ordered In0.125Ga0.125Al0.75 (Immm) / DFT (LDA) / density of states within about 0.4 eV of the Fermi level 0.405 states/eV per atom
Ga2NP (P3m1), neutral vacant gallium site (site 4 of 6), 36-atom supercell, referenced to the pure elements / PET-OMat-S (machine-learned potential) / formation energy 2.66 eV